| Formula | Symmetry | Method | Result |
|---|---|---|---|
| La2Co | R-3m | r²SCAN | energy of formation 0.0 eV per atom |
| EuAg4Sb2 | R-3m, no. 166 | r²SCAN | states at the Fermi level per eV per atom of its element (Eu 5d) 0.30; states at the Fermi level per eV per atom of its element (Eu 4f) 0.55; states at the Fermi level per eV per atom of its element (Ag 4d) 0.021; states at the Fermi level per eV per atom of its element (Sb 5s) 0.013; states at the Fermi level per eV per atom of its element (Sb 5p) 0.18 |
| SrTi3(BO3)4 | C2 | HSE06 | sizes of the largest moments within atomic spheres (Ti) 0.68 μB |
| Fr3Hg2Cl2F5 | I4/mmm | HSE06 | computed band gap 2.9 eV |
| potassium tetracyanocuprate(I) | R3c, no. 161 | r²SCAN | volume 19 Å³ per atom |
| Zr5Ga3O | P6_3/mcm, no. 193 | r²SCAN | resistivity times mean free path along worst axis 34.1 ×10⁻¹⁶ Ω m² |
| Sr3Ce3NpN8 | R-3m, no. 166 | HSE06 | computed least direct gap 2.42 eV |
| SrAg4In2Al | R-3m, no. 166 | r²SCAN | colour CIELAB (L*) 85; colour CIELAB (a*) 2; colour CIELAB (b*) -1; colour CIELAB (C*) 2 |
| Sr3Al4Si2 | C2/m, no. 12 | r²SCAN | mean interband ε2 from 800 to 2500 nm 9.6 |
| Ca4Mg3H14 | P-62m, no. 189 | r²SCAN | elastic constant (C11) 93.2 GPa; elastic constant (C12) 24.5 GPa; elastic constant (C13) 32.1 GPa; elastic constant (C33) 86.6 GPa; elastic constant (C44) 40.5 GPa |
| La2CoIr | Amm2 | r²SCAN | sizes of spin moments (with spin-orbit coupling, Co) 1.59 μB |
| Rb3HTe | Pm-3m, no. 221 | r2SCAN+rVV10 | energy above hull 0.0 meV/atom; cohesive energy 2.33 eV/atom; density 3.75 g/cm³; formation energy with spin-orbit coupling -0.858 eV/atom |